Simulation summary

## CuGaCl4 [P-1]
r2SCAN+D3(BJ) results
remark: doubtful
hole effective mass (harmonic mean over directions): 3.705 m_0

## Li₂Ti₇Nb₆O₃₀ [P3, no. 143], uniaxially strained by -4.5% along [1-100]
r²SCAN results
remark: doubtful
hole effective mass (harmonic mean over directions): 2.611 m_0

## C₈H₁₂S₄ [P-1, no. 2], 1 GPa
r2SCAN+rVV10 results
hole effective mass (harmonic mean over directions): 1.988 m_0

## SnGe₃O₈ [C2/m, no. 12], uniaxially strained by -1% along [100]
GLLB-SC results
hole effective mass (harmonic mean over directions): 1.546 m_0